Simulation summary

A Ni(Al) center in ordered Ga0.25Al0.75P [P-43m] (alloy with ordered site occupancies) was studied in DD-RSH-CAM, where its closest nickel–phosphorus distance, charge state 0 equals 2.37 angstrom, its displacement of Ni from the lattice site in charge state 0 equals 0.05 angstrom, its closest nickel–phosphorus distance, charge state -1 equals 2.39 angstrom and its displacement of Ni from the lattice site in charge state -1 equals 0.09 angstrom. Within r2SCAN, a Ni(Al) center in ordered Ga0.75Al0.25P [P-43m] (alloy with ordered site occupancies) is found to have a closest nickel–phosphorus distance, charge state 0 of 2.26 angstrom, a displacement of Ni from the lattice site in charge state 0 of 0.01 angstrom, a closest nickel–phosphorus distance, charge state -1 of 2.24 angstrom, a displacement of Ni from the lattice site in charge state -1 of 0.14 angstrom, a closest nickel–phosphorus distance, charge state -2 of 2.22 angstrom and a displacement of Ni from the lattice site in charge state -2 of 0.02 angstrom. Ni on Al's site in InAlP2 [P-4m2] was studied in r2SCAN (remark: this charge state isn't settled), where its closest nickel–phosphorus distance, charge state +1 equals 2.23 angstrom and its displacement of Ni from the lattice site in charge state +1 equals 0.01 angstrom.